Formula, Symmetry, Functional, Result
Pd4Pt4Sb, I4/mmm, r²SCAN, Pd 4d orbital occupancy per atom 9.3; DOS-weighted average of E − E_F over occupied Pd 4d states -2.84 eV; Pt 5d orbital occupancy per atom 9.0; DOS-weighted average of E − E_F over occupied Pt 5d states -3.11 eV; Sb 5s orbital occupancy per atom 1.5; DOS-weighted average of E − E_F over occupied Sb 5s states -10.44 eV
La3Pd20Si6, Fm-3m, r²SCAN, Si 3p orbital occupancy per atom 2.8; DOS-weighted average of E − E_F over occupied Si 3p states -4.26 eV
GdIO4W, C2/m, r²SCAN, O 2p orbital occupancy per atom 4.8; normalized first moment of the occupied O 2p projected density of states about the VBM -5.21 eV; I 5p orbital occupancy per atom 5.4; normalized first moment of the occupied I 5p projected density of states about the VBM -1.98 eV
CsSb2O4(PO4), C2/m, r²SCAN, P 3p orbital occupancy per atom 1.1; normalized first moment of the occupied P 3p projected density of states about the VBM -5.62 eV; O 2p orbital occupancy per atom 5.1; normalized first moment of the occupied O 2p projected density of states about the VBM -2.53 eV
Na6MnSe4, P63mc, r²SCAN+rVV10, Mn 3d orbital occupancy per atom 5.4; normalized first moment of the occupied Mn 3d projected density of states about the VBM -2.36 eV; Se 4p orbital occupancy per atom 5.3; normalized first moment of the occupied Se 4p projected density of states about the VBM -1.74 eV
As3ClMn5O12, P6_3/m, r²SCAN+U, O 2p orbital occupancy per atom 5.1; normalized first moment of the occupied O 2p projected density of states about the VBM -3.76 eV; Cl 3p orbital occupancy per atom 5.6; normalized first moment of the occupied Cl 3p projected density of states about the VBM -2.58 eV
Tl3AgU2S6, C2/m, r²SCAN+rVV10, U 5f orbital occupancy per atom 2.9; DOS-weighted average of E − E_F over occupied U 5f states -1.16 eV; S 3p orbital occupancy per atom 4.5; DOS-weighted average of E − E_F over occupied S 3p states -3.34 eV
Al2BCa2MnO16Si4, P-1, r²SCAN+U, B 2p orbital occupancy per atom 1.0; normalized first moment of the occupied B 2p projected density of states about the VBM -6.77 eV; O 2p orbital occupancy per atom 5.1; normalized first moment of the occupied O 2p projected density of states about the VBM -3.79 eV
CaLa4Sn15, P4/mmm, r²SCAN, Sn 5p orbital occupancy per atom 2.5; DOS-weighted average of E − E_F over occupied Sn 5p states -2.80 eV
Au14GeSb, Amm2, r²SCAN, Au 5d orbital occupancy per atom 9.8; DOS-weighted average of E − E_F over occupied Au 5d states -4.32 eV; Ge 4s orbital occupancy per atom 1.8; DOS-weighted average of E − E_F over occupied Ge 4s states -7.80 eV; Ge 4p orbital occupancy per atom 2.7; DOS-weighted average of E − E_F over occupied Ge 4p states -4.23 eV
K3LaAc2S6, C2/m, r²SCAN+rVV10, Ac 5f orbital occupancy per atom 0.5; normalized first moment of the occupied Ac 5f projected density of states about the VBM -1.57 eV; S 3p orbital occupancy per atom 4.9; normalized first moment of the occupied S 3p projected density of states about the VBM -0.83 eV
YbCo4P12, Im-3, r²SCAN, Yb 5d orbital occupancy per atom 2.2; Yb 4f orbital occupancy per atom 13.8; DOS-weighted average of E − E_F over occupied Yb 4f states -0.84 eV; Co 3d orbital occupancy per atom 7.9; DOS-weighted average of E − E_F over occupied Co 3d states -3.22 eV; P 3p orbital occupancy per atom 3.4
Br5K2MgNa, Cmc2_1, r²SCAN+rVV10, K 3p orbital occupancy per atom 6.0; normalized first moment of the occupied K 3p projected density of states about the VBM -11.75 eV; Br 4p orbital occupancy per atom 5.7; normalized first moment of the occupied Br 4p projected density of states about the VBM -1.15 eV
Hg2SbTl6, P-62m, r²SCAN, Hg 5d orbital occupancy per atom 9.9; DOS-weighted average of E − E_F over occupied Hg 5d states -7.38 eV; Tl 6s orbital occupancy per atom 1.7; DOS-weighted average of E − E_F over occupied Tl 6s states -5.80 eV; Tl 6p orbital occupancy per atom 1.5; DOS-weighted average of E − E_F over occupied Tl 6p states -3.30 eV
CuS7SnY3, P6_3, r²SCAN, Y 4d orbital occupancy per atom 1.7; Cu 3d orbital occupancy per atom 9.7; normalized first moment of the occupied Cu 3d projected density of states about the VBM -1.71 eV; Sn 5s orbital occupancy per atom 1.2; normalized first moment of the occupied Sn 5s projected density of states about the VBM -8.69 eV; Sn 5p orbital occupancy per atom 1.9
AlLaNiPd, P6_3mc, r²SCAN, Pd 4d orbital occupancy per atom 9.3; DOS-weighted average of E − E_F over occupied Pd 4d states -3.73 eV; Al 3p orbital occupancy per atom 2.2; DOS-weighted average of E − E_F over occupied Al 3p states -2.76 eV
Cu10La12O31, C2, r²SCAN, La 5d orbital occupancy per atom 1.2; DOS-weighted average of E − E_F over occupied La 5d states -3.02 eV; La 4f orbital occupancy per atom 0.2; DOS-weighted average of E − E_F over occupied La 4f states -2.02 eV; Cu 3d orbital occupancy per atom 9.1; DOS-weighted average of E − E_F over occupied Cu 3d states -3.34 eV
C8H8N6O12, P-1, r²SCAN+rVV10, N 2p orbital occupancy per atom 2.2; normalized first moment of the occupied N 2p projected density of states about the VBM -6.30 eV
Ag2Zr, P6/mmm, r²SCAN, Zr 4d orbital occupancy per atom 3.2; DOS-weighted average of E − E_F over occupied Zr 4d states -1.61 eV; Ag 4d orbital occupancy per atom 9.8; DOS-weighted average of E − E_F over occupied Ag 4d states -5.01 eV
FeTa5W4, P4/mmm, r²SCAN, Ta 5d orbital occupancy per atom 4.0; DOS-weighted average of E − E_F over occupied Ta 5d states -2.30 eV; W 5d orbital occupancy per atom 5.0; DOS-weighted average of E − E_F over occupied W 5d states -2.13 eV; Fe 3d orbital occupancy per atom 6.8; DOS-weighted average of E − E_F over occupied Fe 3d states -2.10 eV
CN5Ti6, C2/m, r²SCAN, Ti 3d orbital occupancy per atom 2.5; DOS-weighted average of E − E_F over occupied Ti 3d states -4.06 eV; C 2p orbital occupancy per atom 3.4; DOS-weighted average of E − E_F over occupied C 2p states -4.18 eV; N 2p orbital occupancy per atom 4.2; DOS-weighted average of E − E_F over occupied N 2p states -5.34 eV
O6Rb2Si2Zn, C222_1, r²SCAN, Rb 4p orbital occupancy per atom 6.0; normalized first moment of the occupied Rb 4p projected density of states about the VBM -8.91 eV; Zn 3d orbital occupancy per atom 9.9; normalized first moment of the occupied Zn 3d projected density of states about the VBM -3.69 eV; Si 3p orbital occupancy per atom 0.9; normalized first moment of the occupied Si 3p projected density of states about the VBM -4.22 eV
Na2Y3(TeO3)4Cl3, C2/c, r²SCAN, Cl 3p orbital occupancy per atom 5.7; normalized first moment of the occupied Cl 3p projected density of states about the VBM -1.18 eV; O 2p orbital occupancy per atom 5.0; normalized first moment of the occupied O 2p projected density of states about the VBM -2.39 eV
Ir2Ta3Ti3, R32, r²SCAN, Ti 3d orbital occupancy per atom 2.9; DOS-weighted average of E − E_F over occupied Ti 3d states -1.56 eV; Ta 5d orbital occupancy per atom 4.1; DOS-weighted average of E − E_F over occupied Ta 5d states -2.14 eV; Ir 5d orbital occupancy per atom 7.8; DOS-weighted average of E − E_F over occupied Ir 5d states -3.39 eV